First-principles data

Crystal & Symmetry & Case & Method & Remark & Result \\
\hline
wurtzite AlN doped with 16.7% Gd on the cation sites & - & (0001)-oriented film at +2% biaxial strain, single Al$_{40}$Gd$_8$N$_{48}$ special quasirandom structure & r2SCAN+rVV10 & this method missed its lab check & optical permittivity perpendicular to c 4.88; optical permittivity along c 4.98 \\
substitutional F at the O site in low-density amorphous InGaZnO$_4$ (ρ = 5.53 g/cm³) & - & Fermi level at the conduction band edge, reference states ½F$_2$ and ½O$_2$, oxygen site with original nearest neighbors Ga (1.90 Å) and In (2.25, 2.25, 2.32 Å) & DD-PBE0 & a learned potential made the glass; not checked against measurements; one site in one model & formation energy (charge +1) -0.71 eV \\
hexagonal BN & - & substitutional La on the B site (La$_{\mathrm{B}}$) & r2SCAN+rVV10 with HSE06 band edges & the carriers may be the host's own; less sure for a partly filled d or f shell; the host's gap may be too narrow & transition level above valence band (+1/0) 0.99 eV; transition level below conduction band (+1/0) 4.52 eV; transition level above valence band (0/-1) 4.98 eV; transition level below conduction band (0/-1) 0.54 eV \\
wurtzite ZnO doped with 33.3% Mg on the cation sites & - & (0001)-oriented film at -3% biaxial strain, single Zn$_{32}$Mg$_{16}$O$_{48}$ special quasirandom structure & r2SCAN+rVV10 & not checked against measurements & electromechanical coupling kt² 5.7 % \\
amorphous WO$_3$ slab with a surface OH density of 4.1 per nm², modeling the native oxide on tungsten & - & reaction Hf(NO3)4 → Hf(NO3)3* + NO3*, 1.46 nm² of surface per supercell & r2SCAN+rVV10 & not checked against measurements; one patch of a glass that a learned potential made & reaction energy (from the separated reactants to the adsorbed products, with the surface annealed) -1.31 eV \\
cubic Cu & Fm-3m, cubic & interstitial C at the intrinsic stacking fault on (111) & r²SCAN & - & Bader charge of C (on the lowest site in the fault) -1.00 e; distance from C to its nearest atom (on the lowest site in the fault) 1.908 Å; Bader charge of C (far from the fault) -1.01 e; distance from C to its nearest atom (far from the fault) 1.905 Å; relaxation volume (far from the fault) 9.6 Å³ \\
gaseous RhClBr2 & - & name: dibromochlororhodium & binary-encounter-Bethe (BEB) theory on Hartree-Fock orbitals with an ωB97M-V threshold & not checked against measurements; Hartree-Fock's electronic state may differ from DFT's; a ground state's spin is unsure & peak total electron-impact ionization cross section 15.1 Å²; electron energy at the peak of the ionization cross section 70 eV \\
gaseous Zn(NMe2)2 & - & name: bis(dimethylamido)zinc & ωB97M-V without VV10//ωB97X-D3(BJ) & - & dipole moment 0.01 D \\
tetragonal Pt$_5$AlP & P4/mmm, tetragonal & geometry optimized at the r²SCAN level & r2SCAN + Boltzmann transport with a constant relaxation time & this method missed its lab check on Hall coefficients for a constant mean free path; a component's sign depends on the scattering that is assumed & ordinary weak-field Hall coefficient at 295 K (negative if electron-like) (field along a) 12.1 ×10⁻¹⁰ m³/C; ordinary weak-field Hall coefficient at 295 K (negative if electron-like) (field along c) 5.77 ×10⁻¹⁰ m³/C; ordinary weak-field Hall coefficient at 295 K (negative if electron-like) (averaged over directions) 10.0 ×10⁻¹⁰ m³/C \\
SiCl2N(C(CH3)(NCH3))(CH3) adsorbed on Si-terminated IrSi(011) (axes b < a < c) & - & - & optB88-vdW//rev-vdW-DF2 & the same calculation in rev-vdW-DF2 missed its lab check; some starts fell apart, so it may be short-lived & formation energy (against CH4(g), NH3(g), SiH4(g), HCl(g) and H2(g)) -0.73 eV \\
orthorhombic Pd$_2$Sn & Pnma, orthorhombic & r2SCAN-relaxed structure, b < a < c & GGA-PBEsol & - & product ρλ of resistivity and mean free path (constant mean free path, along a) 13.9 ×10⁻¹⁶ Ω m²; product ρλ of resistivity and mean free path (constant mean free path, along b) 12.3 ×10⁻¹⁶ Ω m²; product ρλ of resistivity and mean free path (constant mean free path, along c) 17.7 ×10⁻¹⁶ Ω m²; product ρλ of resistivity and mean free path (constant mean free path, from the conductivity's mean over directions) 14.3 ×10⁻¹⁶ Ω m² \\
carbon substituting for oxygen together with added fluorine near the amorphous Al$_2$O$_3$/amorphous InGaZnO$_4$ interface & - & 2.8 Å into the a-InGaZnO$_4$ from interface 1 & r²SCAN & one site in one model; shallow levels aren't counted; includes a wider rearrangement of the stack & stable charge with the Fermi level at the VBM of amorphous InGaZnO4 4 e; stable charge with the Fermi level at the CBM of amorphous InGaZnO4 3 e \\
isolated neutral V–Te diatomic system & - & lowest electronic state found, relative to the separated-atom limit & scalar-relativistic ωB97M-V & not checked against measurements & interaction energy (0.7 Å apart) 627.2 eV; interaction energy (0.8 Å apart) 393.1 eV; interaction energy (0.9 Å apart) 258.4 eV; interaction energy (1 Å apart) 172.4 eV; interaction energy (1.1 Å apart) 114.6 eV; interaction energy (1.2 Å apart) 74.78 eV \\
cubic Ge & Fd-3m, cubic & As on Ge's site at the 30° Shockley partial, Burgers vector 1/6⟨112⟩, line along ⟨110⟩, glide plane (111), core structure: glide set, with its core atoms paired along the line, one defect per 16.1 Å of line & r²SCAN & - & distance from As to its nearest atom (in the bulk, charge +1) 2.5 Å; Löwdin charge of As (in the bulk, charge +1) 0.08 e \\
EtOH adsorbed on α-quartz SiO2(0001) with 9.7 geminal silanols per nm² & - & intact molecule, surface coverage 0.70 nm^-2 & r2SCAN+rVV10 & - & deformation energy of the surface 0.30 eV; deformation energy of the adsorbate 0.01 eV; interaction energy of the deformed adsorbate and surface -1.01 eV; nonlocal dispersion term of the adsorption energy -0.18 eV \\
the gas-phase ion-pair formation e⁻ + TaF2(NH2) → TaF(NH2)⁺ + F⁻ + e⁻ & - & - & r2SCAN-D4//ωB97X-D3(BJ) & not checked against measurements; a ground state's spin is unsure & thermochemical threshold energy at 0 K 10.35 eV \\
SiIN(CH$_3$)$_2$* dissociation to N(CH$_3$)$_2$* + SiI* on Mo$_3$Si(110)-Si & - & - & harmonic transition-state theory on rev-vdW-DF2 & this method missed its lab check on barriers & log10 of the forward rate constant in s⁻¹ (200 °C) 7.3; log10 of the forward rate constant in s⁻¹ (300 °C) 8.5; log10 of the forward rate constant in s⁻¹ (400 °C) 9.3; log10 of the backward rate constant in s⁻¹ (300 °C, per site at unit coverages) 10.2 \\
AlN(0001), with three F for every four top Al atoms & - & reaction Al* + F* + Hacac(g) → Al(acac)* + HF(g) at a top Al atom (originally bonded to 3 N and 3 F), 1.33 nm² cell & r2SCAN+rVV10 & not checked against measurements; the polar slab has an unscreened field & reaction energy of the ligand's uptake -2.20 eV \\
zircon-type HfSiO$_4$ & - & substitutional N on the O site (N$_{\mathrm{O}}$), charge 0, spin 1/2, about Cs symmetry, nucleus: Hf with 7 O at 2.11 to 2.31 Å and 1 N at 2.27 Å, 2.27 Å from the atom with the most spin & PBEsol on HSE06 geometries & the isotropic part lacks core polarization & isotropic ¹⁷⁷Hf hyperfine coupling a -15.1 MHz; axial ¹⁷⁷Hf hyperfine coupling b (A∥ = a + 2b) -0.52 MHz \\
CuAu-I ordered InGaAs2 & P-4m2 & Si on In's site, In and Ga in alternate (001) planes (the real alloy is mostly random), charge +1, atom: As with 1 Si at 2.41 Å, 2 Ga at 2.55 Å and 1 In at 2.67 Å, 2.4 Å from the defect & HSE06 ΔSCF on r2SCAN geometries & such values missed their lab check; one k-point can split like atoms by about 0.3 eV & core-level As 3d binding-energy shift (relative to the perfect crystal) 0.62 eV \\
hexagonal TaN & P-6m2, hexagonal & structure type WC, [0001] tensile test at a constant 8 GPa confining pressure, otherwise relaxed, stress and strain zeroed after hydrostatic loading & r²SCAN & - & transverse strain (along [2-1-10], at 1% tensile strain) -0.2 %; transverse strain (along [2-1-10], at 2.5% tensile strain) -0.4 %; transverse strain (along [2-1-10], at 5% tensile strain) -0.8 %; transverse strain (along [2-1-10], at 7.5% tensile strain) -1.1 %; transverse strain (along [2-1-10], at 10% tensile strain) -1.4 %; transverse strain (along [2-1-10], at 12.5% tensile strain) -1.6 % \\
Cl⁻ + NbCl$_3$(NCO)⁺ ion-pair channel of gas-phase NbCl$_4$(NCO) under electron impact & - & - & ωB97M-V//ωB97X-D3(BJ) & not checked against measurements & thermochemical threshold energy at 0 K 6.92 eV \\
Au substituting for Si at the Σ13 (510)[001] symmetric tilt grain boundary in diamond-cubic Si & - & substituting on the most compressed Si site, charge 0, one solute atom per 1.51 nm² & r²SCAN & not checked against measurements & segregation energy from a substitutional site in bulk Si (negative if bound) -0.40 eV \\
amorphous ternary oxide containing indium and gallium in a mole ratio of 3 to 1 & - & O atom (bonded to 2 In and 1 Ga; to 2 In and 2 Ga without the defect; 2.07 Å from the defect) at an O vacancy (charge +2; the missing O was bonded to 3 In and 1 Ga; nearest metals In at 2.2 Å, Ga at 2.3 Å, In at 2.3 Å, In at 2.8 Å and Ga at 3.1 Å) & r²SCAN & such values missed their lab check; a learned potential made the glass & quadrupole coupling C_Q of ¹⁷O 6.24 MHz; field-gradient asymmetry η 0.34 \\
cubic CdTe & F-43m, cubic & P on Te's site at the intrinsic stacking fault on (111), defect charge of -1 & HSE06 on r2SCAN geometries & not checked against measurements & segregation energy (on the site nearest the fault plane, negative if bound, from the side of the polar fault on which the guest's energy is lower) 0.025 eV; segregation energy (on the lowest site near the fault, negative if bound, from the side of the polar fault on which the guest's energy is lower) 0.008 eV \\
cyclo[CH(O)CHCHCHCH] adsorbed on Mo(110) & - & - & rev-vdW-DF2 & - & net Bader charge on the adsorbate -1.53 e; work function change on adsorption (one adsorbate per 1.12 nm²) -0.59 eV; highest harmonic wavenumber of the adsorbate 3059 cm-1 \\
gas-phase dissociative ionization e⁻ + AlCl2(hfac) → AlCl2 + hfac⁺ (rearranged) + 2 e⁻ & - & hfac: hexafluoroacetylacetonato & PBE0-D3(BJ)//ωB97X-D3(BJ) & not checked against measurements & thermochemical threshold energy at 0 K 15.80 eV \\
the aqueous equilibrium [Al(H2O)6]³⁺ + C7H4O3²⁻ ⇌ [Al(C7H4O3)(H2O)4]⁺ + 2 H2O & - & ligand, in any protonation state: salicylate & LC-ωPBE-D3(BJ)/SMD//B3LYP-D4 with no outer waters & the same calculation in ωB97M-V/SMD missed its lab check; the method's mean absolute error on like measurements is 8.8 log units & log10 of the binding constant at 25 °C 35.0 \\
aqueous half-reaction [SnCl2(OH)2(H2O)2] + 2 H⁺ + 2 e⁻ ⇌ [SnCl2(H2O)2] + 2 H2O & - & - & ωB97M-V/SMD//B3LYP-D4 with no outer waters & this method missed its lab check; the method's mean absolute error on like measurements is 0.49 V & standard reduction potential vs SHE 0.44 V \\
Pca2_1 Hf$_{0.5}$Zr$_{0.5}$O$_2$ (100) slab in vacuum (6 cation layers) & - & polar axis: c, ordering: alternate Hf and Zr planes, adsorbate loading per face: 2 HF per 26 Å² & PBEsol on r2SCAN+rVV10 geometries & not checked against measurements & surface energy (mean of both faces, relative to the crystal and free HF at 0 K) -0.82 J/m²; energy relative to the bulk monoclinic (P21/c) phase and free HF at 0 K -161.5 meV per cation; energy of the crystal that it was cut from relative to the bulk monoclinic (P21/c) phase 55.2 meV per cation; energy change from the bare film (per HF taken up, negative if favorable) -1.879 eV \\
aqueous oxidation of the Si-Si bond of SiH2(OH)-SiH2CH3 (a cluster model of carbon-doped silicon) by HO2⁻ & - & 1 M etchant, +3 explicit H2O, multi-step oxidation & LC-ωPBE-D3(BJ)/SMD//B3LYP-D4 & this method missed its lab check & Gibbs energy of the reactant complex relative to the separated reactants (25 °C) -7.6 kJ/mol; Gibbs energy of the first transition state relative to the separated reactants (Si-O forms, 25 °C) 27.6 kJ/mol; Gibbs energy of the intermediate relative to the separated reactants (adduct, 25 °C) 7.1 kJ/mol; Gibbs energy of the second transition state relative to the separated reactants (Si-O forms, Si-Si breaks, O-O breaks and H transfer, 25 °C) 51.9 kJ/mol; Gibbs energy of the product complex relative to the separated reactants (25 °C) -547.4 kJ/mol \\
interstitial H near the interface of SiO2 on Si(110) & - & 0.1 Å into the Si from interface 2, bonded to 2 Si at charge +1, bonded to 1 Si at charge -1 & HSE & one site in one model & net spin moment (charge state 0) 1 μB; length of the H atom's shortest bond, to Si (charge state 0) 1.498 Å; intrinsic atomic orbital (IAO) charge of the H atom (charge state 0) -0.14 e; largest Hirshfeld spin of one atom, on Si (charge state 0) 0.38 μB \\